## B-Ta2O5, point defect Mo(i)
r2SCAN with HSE06 band edges results
remark: a lower state may be missing; a further charge may be stable
upper limit of the stable charge-state range: 6 e
lowest charge state that is stable: 0.00 e

## BN (F-43m, No. 216), point defect C(i)
r2SCAN with HSE06 band edges results
remark: a lower state may be missing
upper limit of the stable charge-state range: 2 e

## AlAs, point defect Au(Al)
DD-RSH-CAM results
upper limit of the stable charge-state range: 1 e
lowest charge state that is stable: -2 e

## HfO2 (P4_2/nmc, No. 137), point defect As(O)
r2SCAN with HSE06 band edges results
remark: a further charge may be stable; this method missed its lab check
upper limit of the stable charge-state range: 7 e
lowest charge state that is stable: -1 e

## zinc-blende GeSi, point defect Cr(i)
r2SCAN with HSE06 band edges results
remark: a lower state may be missing
upper limit of the stable charge-state range: 1 e
lowest charge state that is stable: 0.00 e

## cuprite (Cu2O), point defect Sr(Cu)
r2SCAN with HSE06 band edges results
remark: a further charge may be stable; this method missed its lab check
upper limit of the stable charge-state range: 1 e
lowest charge state that is stable: 0.00 e

## α-quartz SiO2 (P3_221, No. 154), point defect Gd(Si)
HSE06 results
remark: the carriers may be the host's own; a charge may not be stable; not checked against measurements
upper limit of the stable charge-state range: 3 e

## GaSb, point defect Mg(Ga)
HSE06 results
remark: not checked against measurements
upper limit of the stable charge-state range: 0.00 e
lowest charge state that is stable: -1 e

## alpha-quartz GeO2, point defect Cr(Ge)
HSE06 results
remark: this method missed its lab check
upper limit of the stable charge-state range: 2 e
lowest charge state that is stable: -1 e

## Al7BN8 (Cm, No. 8), point defect Ga(Al), an ordered alloy, on the 4b site with 4 N neighbours at a mean 1.90 Å
r2SCAN with HSE06 band edges results
remark: a further charge may be stable
upper limit of the stable charge-state range: 2 e
lowest charge state that is stable: 0.00 e

## beta-Si3N4, point defect In(Si)
HSE06 results
remark: a lower state may be missing; a further charge may be stable; not checked against measurements
upper limit of the stable charge-state range: 0.00 e

## InN, point defect F(i)
DD-RSH-CAM results
remark: a lower state may be missing; a further charge may be stable; this method missed its lab check
upper limit of the stable charge-state range: 1 e
lowest charge state that is stable: -1 e

## YAG (Y3Al5O12) (Ia-3d, No. 230), point defect W(i)
r2SCAN with HSE06 band edges results
remark: a lower state may be missing; a further charge may be stable
upper limit of the stable charge-state range: 6 e
lowest charge state that is stable: 0.00 e

## ferroelectric LiNbO3 (R3c, No. 161), point defect Ni(i)
r2SCAN with HSE06 band edges results
remark: a further charge may be stable; a lower state may be missing
upper limit of the stable charge-state range: 4 e
lowest charge state that is stable: 0.00 e

## tetragonal BaTiO3 (P4mm), Hf on Ba's site
DD-RSH-CAM results
remark: the perfect host is probably unstable at 0 K; a further charge may be stable
upper limit of the stable charge-state range: 2 e
lowest charge state that is stable: 0.00 e

## ZrO2 (Pca2_1, No. 29), point defect W(Zr)
DD-RSH-CAM results
remark: a further charge may be stable
upper limit of the stable charge-state range: 2 e

## As2Se3 (C2/m, No. 12), point defect W(i)
HSE06 results
remark: a lower state may be missing; a charge may not be stable; a further charge may be stable; this method missed its lab check
upper limit of the stable charge-state range: 5 e
lowest charge state that is stable: -2 e

## zinc-blende BAs, point defect C(As)
DD-RSH-CAM results
remark: this method missed its lab check
upper limit of the stable charge-state range: 0.00 e
lowest charge state that is stable: -1 e

## W-substitutional N in freestanding ML WSi2N4
HSE06 results
remark: a charge is only barely stable
largest stable q (signed): 1 e
stable charge state, min.: -2 e

## bromellite (BeO), point defect Cl(O)
r2SCAN with HSE06 band edges results
remark: this method missed its lab check
upper limit of the stable charge-state range: 1 e
lowest charge state that is stable: -1 e

## cubic Sc2O3, point defect Cr(i)
HSE06 results
remark: a lower state may be missing; a further charge may be stable; a charge may not be stable; the carriers may be the host's own; this method missed its lab check
upper limit of the stable charge-state range: 4 e

## ZnInGaO4 (R3m), interstitial Mg
r2SCAN with HSE06 band edges results
remark: a further charge may be stable; a lower state may be missing
upper limit of the stable charge-state range: 2 e
lowest charge state that is stable: 0.00 e

## HfZrO4 (Cmmm), Ti on Zr's site
r2SCAN with HSE06 band edges results
remark: this method missed its lab check
upper limit of the stable charge-state range: 2 e

## ZrSiO4 (I4_1/amd, No. 141), point defect Gd(Si)
DD-RSH-CAM results
remark: the carriers may be the host's own; a charge may not be stable; this method missed its lab check
upper limit of the stable charge-state range: 3 e